{"compound": "HgZnSe₂", "space_group": "Pna2₁", "method": "r2SCAN+rVV10", "one-dimensional rms displacement of Hg atoms at 298 K [Å]": 0.177, "one-dimensional rms displacement of Zn atoms at 298 K [Å]": 0.132, "one-dimensional rms displacement of Se atoms at 298 K [Å]": 0.124}
{"compound": "marinite Li₂Mn(SO₄)₂", "method": "r2SCAN+U", "one-dimensional rms displacement of Li atoms at 298 K [Å]": 0.127, "one-dimensional rms displacement of Mn atoms at 298 K [Å]": 0.096, "one-dimensional rms displacement of S atoms at 298 K [Å]": 0.087, "one-dimensional rms displacement of O atoms at 298 K [Å]": 0.115}
{"compound": "Na₂MgSn", "space_group": "P6₃/mmc", "method": "r2SCAN", "one-dimensional rms displacement of Na atoms at 298 K [Å]": 0.157, "one-dimensional rms displacement of Mg atoms at 298 K [Å]": 0.132, "one-dimensional rms displacement of Sn atoms at 298 K [Å]": 0.110}
{"compound": "CaGeO₃ perovskite", "space_group": "Pnma", "method": "r2SCAN", "one-dimensional rms displacement of Ca atoms at 298 K [Å]": 0.075, "one-dimensional rms displacement of Ge atoms at 298 K [Å]": 0.051, "one-dimensional rms displacement of O atoms at 298 K [Å]": 0.073}